| formula | space group | case | functional | computed band-gap energy [eV] | measured |
|---|---|---|---|---|---|
| BaAg2SnS4 | I222 | -3.6% uniaxial strain along [010], other dimensions held | GW (G0W0@HSE06) | 1.66 | unstrained BaAg2SnS4 (orthorhombic, I222): band gap = 1.88 eV (single crystal) |